Calculated properties

Calculations on orthorhombic Be2SbI [Pna21] with DD-r2SCANH with spin-orbit coupling yield a theoretical bandgap energy of 2.70 eV.
With HSE, we obtain for trigonal Cu2Mg2Sr2BaAs2P2 [P-31m] a theoretical bandgap energy of 1.15 eV.
With HSE, we obtain for triclinic lutetium oxide Lu8O11 [P-1] a theoretical bandgap energy of 1.29 eV.
With r2SCAN+rVV10, we obtain for trigonal intermetallic Rb5Ag42 [P-3] a theoretical bandgap energy of 0.00 eV.